Crystal; Symmetry; Theory; Atomic volume [Å^3/atom]
PtThSb; No. 129; PBE; 25.8
SnAu2Y; No. 225; PBE; 21.9
ordered Rb0.5Na0.5NbO3; No. 38; r²SCAN; 13.2
Al6Zn2YP8; No. 156; r²SCAN; 19.9
Nb4ScHo3C8; No. 166; r²SCAN; 12.8
SnGa2I2; No. 119; r2SCAN+rVV10; 34.7
WNa2S4; No. 121; r2SCAN+rVV10; 25.5
Sn4SbSe3; No. 221; r²SCAN; 27.6